orthorhombic RuSb2 (010) on a cubic CdS (110) substrate / r2SCAN+rVV10 with HSE06 band edges / valence band step from CdS to RuSb2: 1.18 eV / conduction band step from CdS to RuSb2: -0.411 eV